Simulation summary

* hexagonal VSi2, substitutional germanium impurity at the silicon site (Ge_Si), Ge doping level: 16.7%: r²SCAN density of states within about 0.4 eV of the Fermi energy 0.443 states/eV per atom
* AuCd3 (Pm-3m, No. 221), substitutional gallium impurity at the gold site (Ga_Au), 1/8 substitution: PBEsol density of states within about 0.4 eV of the Fermi energy 0.279 states/eV per atom
* Pt3S2Se4 (C2/m, No. 12), neutral platinum monovacancy (V_Pt) (next to 1 S and 5 Se), 27-atom simulation cell: rev-vdW-DF2 (remark: doubtful: the cell, or its vacuum, may be too small for this result) density of states within about 0.4 eV of the Fermi energy 0.263 states/eV per atom
* BaTaO3 (Pm-3m): r²SCAN density of states within about 0.4 eV of the Fermi energy 0.232 states/eV per atom, highest Gamma-point phonon wavenumber of the calculated cell 707.9 1/cm
* SiSn (Ama2, No. 40): revTPSS density of states within about 0.4 eV of the Fermi energy 0.382 states/eV per atom
* Pt3PdSi2 (Amm2, No. 38), neutral silicon on the palladium site (Si_Pd) (site 1 of 2), 36-atom simulation cell: PBEsol density of states within about 0.4 eV of the Fermi energy 0.212 states/eV per atom
* HfNi2Si2 (I4/mmm, No. 139), substitutional titanium impurity at the hafnium site (Ti_Hf), 1/5 substitution: LDA density of states within about 0.4 eV of the Fermi energy 0.563 states/eV per atom
* Ta3W2Cr3N4 (P4mm, No. 99): r²SCAN density of states within about 0.4 eV of the Fermi energy 0.335 states/eV per atom
* V2AlC MAX phase (P6_3/mmc, No. 194), substitutional zinc impurity at the aluminum site (Zn_Al), 1/8 substitution: r²SCAN density of states within about 0.4 eV of the Fermi energy 0.533 states/eV per atom
* TiMo3N4 (P-6m2, No. 187), substitutional antimony impurity at the molybdenum site (Sb_Mo) (site 2 of 2), 1/12 substitution: r²SCAN density of states within about 0.4 eV of the Fermi energy 0.393 states/eV per atom
* RhPd2 (P-3m1, No. 164), neutral rhodium on the palladium site (Rh_Pd), 27-atom simulation cell: r²SCAN+SOC density of states within about 0.4 eV of the Fermi energy 1.627 states/eV per atom
* TiNbCN (R3m, No. 160), substitutional manganese impurity at the titanium site (Mn_Ti), 1/7 substitution: PBEsol density of states within about 0.4 eV of the Fermi energy 0.396 states/eV per atom, spin polarization ratio near the Fermi energy 1.74 %, net spin magnetisation per cell 0.915 μ_B, largest local magnetic moment (spin contribution) 0.798 μ_B
* epsilon-HfH2, substitutional tin impurity at the hafnium site (Sn_Hf), 1/16 substitution: r²SCAN+rVV10 density of states within about 0.4 eV of the Fermi energy 0.227 states/eV per atom
* NbWS3Se (P3m1, No. 156), neutral niobium on the selenium site (Nb_Se), 24-atom supercell at +2% (0001) epitaxial strain: PBE+D3(BJ) density of states within about 0.4 eV of the Fermi energy 0.315 states/eV per atom
* W2C (P-31m, No. 162): vdW-DF-C09 density of states within about 0.4 eV of the Fermi energy 0.578 states/eV per atom
* PtPd5Si3 (Amm2, No. 38): r²SCAN+D3(BJ)+SOC density of states within about 0.4 eV of the Fermi energy 0.211 states/eV per atom
* GeSi3C3Sn (P3m1): optB86b-vdW density of states within about 0.4 eV of the Fermi energy 0.161 states/eV per atom
* CoPtNi2Si4 (P2_1/m, No. 11), substitutional zinc impurity at the silicon site (Zn_Si) (next to 2 Co, 3 Ni, 1 Pt and 2 Si), Zn doping level: 12.5%: r²SCAN density of states within about 0.4 eV of the Fermi energy 0.296 states/eV per atom
* CoPtSi4 (R-3m), Ga substituting for Pt, 25% Ga: PBE density of states within about 0.4 eV of the Fermi energy 0.282 states/eV per atom
* HfZrC2 (R-3m, No. 166), neutral hafnium monovacancy (V_Hf), 28-atom simulation cell: PBEsol density of states within about 0.4 eV of the Fermi energy 0.297 states/eV per atom
* ZrTiNbN3 (Imm2, No. 44), neutral zirconium on the niobium site (Zr_Nb), 30-atom simulation cell: r²SCAN+rVV10 density of states within about 0.4 eV of the Fermi energy 0.373 states/eV per atom
* fluorite-type CoSi2, neutral cobalt monovacancy (V_Co), 24-atom simulation cell: PBEsol density of states within about 0.4 eV of the Fermi energy 0.340 states/eV per atom
* Si5C3Ge2 (R3m, No. 160), substitutional boron impurity at the carbon site (B_C) (site 3 of 3), B doping level: 16.7%: vdW-DF2 density of states within about 0.4 eV of the Fermi energy 0.199 states/eV per atom
* RhPt (R-3m, No. 166): PBEsol density of states within about 0.4 eV of the Fermi energy 1.549 states/eV per atom